DFT results

With r2SCAN+SOC, we obtain for Ge5 Si4 Sn1 (R3m) a DOS near E_F (about ±0.4 eV) of 0.061 states/eV per atom.
Calculations on Pb_Si (next to 4 C) in C2 Ge3 Si3 Sn2 (I-4m2) (1-in-15 replacement) with hybrid DFT (HSE06) yield a DOS near E_F (about ±0.4 eV) of 0.130 states/eV per atom.
With DFT (r2SCAN), we obtain for Zr3Te2Se (Cmcm) a DOS near E_F (about ±0.4 eV) of 0.456 states/eV per atom, a G_VRH of 59.88 GPa, an E_VRH of 150.0 GPa, a formation energy referenced to the P63/mmc phases of ZrTe and ZrSe of 34.45 meV atom⁻¹, a ν_VRH of 0.253 and an aggregate compressional wave velocity V_P of 4.957 km s⁻¹.
Calculations on Cd2 O1 Te1 (I-42d) with revTPSS yield a DOS near E_F (about ±0.4 eV) of 0.212 states/eV per atom.